{"compound": "a free-standing (001) film of 6 cation layers cut from non-polar orthorhombic (Pbcn) ZrO2", "system": "indexed on a 5.0 × 5.6 × 5.2 Å cell, with 1 H2O taken up on each face per 28 Å² cell", "method": "r2SCAN+rVV10", "remark": "not checked against measurements; the Pbcn crystal isn't quite a minimum; it may have no barrier to the lower form; only metastable", "cation interlayer distance d_1,2, counted from the surface and averaged over the two sides of the slab [Å]": 2.548, "cation interlayer distance d_2,3, counted from the surface and averaged over the two sides of the slab [Å]": 2.686, "cation interlayer distance d_3,4, counted from the surface and averaged over the two sides of the slab [Å]": 2.433}
{"compound": "freestanding Hf₀.₅Zr₀.₅O₂ membrane with (111) faces and 5 cation layers, derived from the polar oIII polymorph (Pca2_1)", "system": "4 H₂O adsorbed for every 45 Å² of each face, alternately stacked Hf and Zr planes, polar direction parallel to c", "method": "r2SCAN+rVV10", "remark": "not checked against measurements", "cation-plane spacing d(1–2), numbered inwards from the face at the positive end of the polarisation [Å]": 2.974, "cation-plane spacing d(2–3), numbered inwards from the face at the positive end of the polarisation [Å]": 2.969, "cation-plane spacing d(3–4), numbered inwards from the face at the positive end of the polarisation [Å]": 2.966, "cation-plane spacing d(4–5), numbered inwards from the face at the positive end of the polarisation [Å]": 2.960}
{"compound": "freestanding HfO₂ membrane with (011) faces and 8 cation layers, derived from the polar oIII polymorph (Pca2_1)", "system": "polar along c, 1×2 lateral cell, O²⁻ excess on the positive face and equal deficit on the negative face, each 1 per 74 Å²", "method": "r2SCAN+rVV10", "remark": "not checked against measurements", "cation-plane spacing d(1–2), numbered inwards from the face at the positive end of the polarisation [Å]": 1.478, "cation-plane spacing d(2–3), numbered inwards from the face at the positive end of the polarisation [Å]": 1.868, "cation-plane spacing d(3–4), numbered inwards from the face at the positive end of the polarisation [Å]": 1.725, "cation-plane spacing d(4–5), numbered inwards from the face at the positive end of the polarisation [Å]": 1.801, "cation-plane spacing d(5–6), numbered inwards from the face at the positive end of the polarisation [Å]": 1.743, "cation-plane spacing d(6–7), numbered inwards from the face at the positive end of the polarisation [Å]": 1.869}